Computed values

When orthorhombic Sc$_{3}$RuIr$_{2}$Ge$_{3}$ (Amm2) is calculated with r²SCAN, the d$_{NN}$(Ru–Ge) is 2.48 Å, the d$_{NN}$(Ir–Ge) is 2.52 Å and the d$_{NN}$(Sc–Ge) is 2.76 Å.